the gas-phase dissociative electron attachment e⁻ + SeOF4 → SeOF3 + F⁻ by B2GP-PLYP-D3(BJ)//ωB97X-D3(BJ) (remark: not checked against measurements) → thermochemical reaction threshold ΔE(0 K) -0.36 eV
the gas-phase dissociative ionization e⁻ + CF3CF=CHF → CF3CFCF⁺ (rearranged) + H + 2 e⁻, parent molecule: (Z)-1,2,3,3,3-pentafluoropropene by ωB97M-V//ωB97X-D3(BJ) → thermochemical reaction threshold ΔE(0 K) 12.28 eV
gas-phase ion-pair formation e⁻ + i-C3F7CN → CF3CF(CF2)CN⁺ + F⁻ + e⁻, parent molecule: heptafluoroisobutyronitrile by ωB97M-V//ωB97X-D3(BJ) (remark: not checked against measurements) → thermochemical reaction threshold ΔE(0 K) 11.11 eV
the gas-phase ion-pair formation e⁻ + GaMe3(AsH3) → GaMe3⁻ + AsH3⁺ + e⁻ by B2GP-PLYP-D3(BJ)//ωB97X-D3(BJ) (remark: not checked against measurements) → thermochemical reaction threshold ΔE(0 K) 10.13 eV